Calculated properties

TPSS predicts that a (112̄0) slab of Ga₂AlP₂Sb (~8 Å thick, indexed on the ordered crystal's axes, outermost Sb replaced by Bi) has an ionization energy of 4.8 eV. PBEsol predicts that substitutional copper on the ruthenium site (Cu_Ru) (site 2 of 2) in NbRu₃ in P4/mmm, tetragonal (biaxial ε∥ = -1.6% on (001), 4.17% Cu) has a D(E) averaged from about 0.4 eV below to about 0.4 eV above EF of 1.013 states/eV per atom. MACE-MPA-0 (machine-learned potential) gives CdZnGeO₄ in Imma, orthorhombic a volume per atom of 12 Å^3/atom. PBEsol+U gives a neutral vacancy on the lithium sublattice (V_Li) (6-fold site) in Li₂CrO₄ in Cmcm, orthorhombic (28-atom host supercell) (remark: doubtful: the moment doesn't fit the electron count, so bands are partly filled on this k-mesh) a M_tot per cell of 0.779 Bohr magnetons and a max. atomic spin moment ms of 0.142 Bohr magnetons. PBEsol gives substitutional aluminum on the silicon site (Al_Si) in Ta₆GeSi in Pm3̄, cubic (1-in-4 replacement) a D(E) averaged from about 0.4 eV below to about 0.4 eV above EF of 0.947 states/eV per atom. LAK predicts that substitutional thallium on the lead site (Tl_Pb) (site 3 of 3) in MgPb₃O₄ in P4mm, tetragonal (1-in-12 replacement) (remark: doubtful) has a M_tot per cell of 0.913 Bohr magnetons. PBEsol gives the (010) face of WTa₂ in Fmmm, orthorhombic (11.5 Å thick film) a D(E) averaged from about 0.2 eV below to about 0.2 eV above EF of 0.993 states/eV per atom. PBEsol predicts that Cd substituting for Ga in GaAlO3 in R3c (1 in 8) has a substitutional energy of 4.5 eV. PBE gives the (0001) face of Rh₂S₃ in R3̄c, rhombohedral (10.6 Å thick film) a conduction band minimum below the vacuum level of 4.8 eV. PBE gives the (100) surface of Cr3B4 in Immm (7.2 Å film) (remark: doubtful) a work function of 4.4 eV. Experiment gives Cr3B4 (Immm) a work function of 3.14 eV (298 K). PBEsol gives CeZr₃O₈ in Pm3̄m, cubic (remark: doubtful) an electron effective mass of 8.74 m₀. PBEsol predicts that a (110) film of Fe (about 11 Å thick, with Rh for the outermost Fe) (remark: doubtful) has a nearest-neighbor distance averaged over all atoms of 2.393 Å, a thickness between the outermost atoms of 9.886 Å and a distance from a substituted site to the nearest host atom in the film of 2.486 Å. PBE+D3(BJ) gives In₆P₄SbAs in C2, monoclinic a volume per atom of 28 Å^3/atom. PBE predicts that YInO₃ in R32, rhombohedral has a cell length a of 5.668 Å and a unit cell dimension c of 15.18 Å. PET-OMAD-S (machine-learned potential) gives RhPtPb₄ in Cmme, orthorhombic a volume per atom of 22 Å^3/atom. rev-vdW-DF2 gives substitutional iodine on the sulfur site (I_S) in Sn₂PtSSe₅ in P3m1, trigonal (1-in-4 replacement) a substitutional energy of 0.2 eV.